Simulation summary

the Y-Ga-Bi compound Y5GaBi2 (space group Pbam, #55) was studied in r2SCAN+rVV10, where its net magnetization equals 0.38 μ_B/atom.

Within r2SCAN+U, BaCoO2Br (space group Cmcm) is found to have a net magnetization of 0.00 μ_B/atom.

Within r²SCAN, the cesium potassium tin fluoride Cs2KSnF8 (space group P2/m, #10) is found to have a net magnetization of 0.08 μ_B/atom.

the lanthanum cobalt telluride La4CoTe2 (space group I4/mmm, #139) was studied in r2SCAN+rVV10, where its net magnetization equals 0.00 μ_B/atom.